Calculated properties

Calculations on V_O near the HfO2/Si(001) interface (1.1 Å into the amorphous HfO2 from interface 1, the upper (001) face of Si against HfO2, total charge 0, reaction: the O vacancy + H2 → 2 H on its cations) with HISS (remark: one path at one site in one model; the bonds that change differ from those named; an end point may not be fully relaxed; the path dips below its end; the reactants have a lower arrangement; not checked against measurements) yield a reaction energy (final less initial state) of -0.47 eV.

Calculations on O vacancy in the vicinity of the a-Al2O3/a-ZrO2 interface (5.4 Å into the amorphous ZrO2 from interface 1, total charge 0, reaction: the O vacancy + H2 → 2 H on its cations) with RPBE (remark: one path at one site in one model; the start was held apart, and is no minimum; the H2 is bound to the site; not checked against measurements) yield a reaction energy (final less initial state) of -1.43 eV.

Calculations on a Si dangling bond (backed by two N and one O) near the interface of Si2N2O on Si(001) (3.4 Å into the amorphous Si2N2O from interface 2, total charge 0, reaction: Si• + HF → Si-F + H) with r2SCAN+rVV10 (remark: one path at one site in one model; the released atom ends up bonded, not free; an end point may not be fully relaxed; the reactants have a lower arrangement; not checked against measurements) yield a reaction energy (final less initial state) of -1.15 eV.

Calculations on an intact Si-N bond near the Si3N4/Si interface on the (001) face (1.8 Å into the amorphous Si3N4 from interface 1, total charge 0, reaction: among the atoms of Si-N + H2, a step that breaks H-H and forms Si-H, Si-H and N-H) with RPBE (remark: one path at one site in one model; not checked against measurements) yield a reaction energy (final less initial state) of 1.01 eV.

With HISS, we obtain for a C DB with three Si nearest neighbours near the interface of SiO2/4H-SiC, polar faces (0.8 Å into the 4H-SiC from interface 2, the C face, (000-1), of 4H-SiC against SiO2, total charge +1, reaction: among the atoms of C-H + H on an anion, a step that breaks O-H and forms C-H) (remark: one path at one site in one model; the reactants have a lower arrangement; the same calculation in HSE06 missed its lab check) a reaction energy (final less initial state) of 1.08 eV.

With r2SCAN, we obtain for V_O near the SiO2/Si(001) interface (0.0 Å into the Si from interface 1, total charge 0, reaction: Si-Si + NH3 → Si-NH2 + H-Si) (remark: one path at one site in one model; the bonds that change differ from those named; may include a change elsewhere in the stack; not checked against measurements) a reaction energy (final less initial state) of 0.58 eV.

Calculations on Ge DB with Ge_2O backbonding near the HfO2/Ge(001) interface (0.4 Å into the Ge from interface 2, the lower (001) face of Ge against HfO2, total charge 0, reaction: Ge-H + H′2 → Ge-H′ + HH′) with HSE06 (remark: one path at one site in one model; an end point may not be fully relaxed; the path dips below its start; not checked against measurements) yield a reaction energy (final less initial state) of 0.00 eV.

Calculations on missing O atom near the interface of an Al2O3 film on Al0.25Ga0.75N(0001) (1.7 Å into the amorphous Al2O3 from interface 2, the N face, (000-1), of Al0.25Ga0.75N against Al2O3, total charge +1, reaction: H in the O vacancy → the vacancy + H on a nearby anion) with r2SCAN (remark: one path at one site in one model; the products have a lower arrangement; not checked against measurements) yield a reaction energy (final less initial state) of 2.61 eV.

Calculations on a near-interface As dangling bond with two As-Ga back bonds in Al2O3/As-terminated GaAs(001) (0.7 Å into the GaAs from interface 1, the upper As-terminated (001) face of GaAs against Al2O3, total charge 0, reaction: among the atoms of As-H + H2O, a step that breaks As-H and O-H and forms As-As, Al-O and H-H) with r2SCAN+rVV10 (remark: one path at one site in one model; not checked against measurements) yield a reaction energy (final less initial state) of -0.65 eV.

Calculations on a Si dangling bond back-bonded to three Si atoms near the Al2O3/Si(001) interface (0.9 Å into the Si from interface 1, the upper (001) face of Si against Al2O3, total charge 0, reaction: Si-H + NH3 → Si-NH2 + H2) with RPBE (remark: one path at one site in one model; an end point may not be fully relaxed; the path dips below its start; not checked against measurements) yield a reaction energy (final less initial state) of -0.54 eV.

With r2SCAN+rVV10, we obtain for an O vacancy in the near-interface region of SiO2 on polar-face GaN (3.0 Å into the amorphous SiO2 from interface 1, the Ga face, (0001), of GaN against SiO2, total charge 0, reaction: among the atoms of Si-Si + a free H atom, a step that breaks Ga-O and forms Si-H) (remark: one path at one site in one model; the start was held apart, and is no minimum; not checked against measurements) a reaction energy (final less initial state) of -0.61 eV.

With r2SCAN, we obtain for O vacancy in the vicinity of the a-SiO2/a-Al2O3 interface (1.2 Å into the amorphous Al2O3 from interface 2, total charge +1, reaction: H in the O vacancy → the vacancy + H on a nearby anion) (remark: one path at one site in one model; may include a change elsewhere in the stack; not checked against measurements) a reaction energy (final less initial state) of 1.43 eV.

With HISS, we obtain for an O vacancy in the near-interface region of SiO2 on polar-face Al0.25Ga0.75N (1.1 Å into the amorphous SiO2 from interface 2, the N face, (000-1), of Al0.25Ga0.75N against SiO2, total charge 0, reaction: Si-Si + H2O → Si-OH + H-Si) (remark: one path at one site in one model; the bonds that change differ from those named; an end point may not be fully relaxed; the path dips below its end; the reactants have a lower arrangement; not checked against measurements) a reaction energy (final less initial state) of 0.14 eV.

With r2SCAN+rVV10, we obtain for an O vacancy near the a-Al2O3/SnO(001) interface (2.7 Å into the SnO from interface 1, total charge +2, reaction: H in the O vacancy + H on a nearby anion → the vacancy + H2) (remark: one path at one site in one model; not checked against measurements) a reaction energy (final less initial state) of 1.06 eV.

Calculations on a regular Al-O bond near the interface of Al2O3 on As-terminated In0.5Ga0.5As(001) (1.0 Å into the amorphous Al2O3 from interface 1, the upper As-terminated (001) face of In0.5Ga0.5As against Al2O3, total charge 0, reaction: Al-O + HCl → Al-Cl + H-O) with r2SCAN (remark: one path at one site in one model; the bonds that change differ from those named; an end point may not be fully relaxed; the path dips below its start; not checked against measurements) yield a reaction energy (final less initial state) of -0.70 eV.

With HSE06, we obtain for an N vacancy in the near-interface region of Si3N4 on polar-face Al0.25Ga0.75N (3.3 Å into the Al0.25Ga0.75N from interface 2, the N face, (000-1), of Al0.25Ga0.75N against Si3N4, total charge +2, reaction: H in the N vacancy → the vacancy + H on a nearby anion) (remark: one path at one site in one model; not checked against measurements) a reaction energy (final less initial state) of -0.58 eV.

Calculations on an O vacancy near the interface of La-doped HfO2/SiO2 on Si(001) (1.8 Å into the amorphous HfO2 from interface 2, the first interface of SiO2 with HfO2, total charge 0, reaction: among the atoms of the O vacancy + H2, a step that breaks La-H, Hf-H and Hf-H and forms La-H, Hf-H and Hf-H) with r2SCAN (remark: one path at one site in one model; not checked against measurements) yield a reaction energy (final less initial state) of 0.00 eV.

Calculations on O vacancy in the vicinity of the a-HfO2/a-La2O3 interface (0.5 Å into the amorphous La2O3 from interface 1, total charge +2, reaction: among the atoms of H in the O vacancy + H on a nearby anion, a step that breaks La-O, La-O, La-O, La-O, La-H, Hf-O, Hf-H and O-H and forms La-H, La-O, La-O, La-O, La-H, La-H, O-H, Hf-O and Hf-H) with HISS (remark: one path at one site in one model; may include a change elsewhere in the stack; the reactants have a lower arrangement; not checked against measurements) yield a reaction energy (final less initial state) of -0.05 eV.